Simulation summary

crystal & symmetry & system & functional & result \\
\hline
Sn$_4$WO$_{11}$ & P$\bar{1}$, No. 2 & - & DFT (PBEsol) & K$_0$ 149 GPa \\
spinel ZnRh$_2$O$_4$ & - & temperature: 900, bands: hse06, carriers: electrons, doping: 19 & strained cells' stresses (r2SCAN) & longitudinal elastic modulus (AMSET input) 285 GPa \\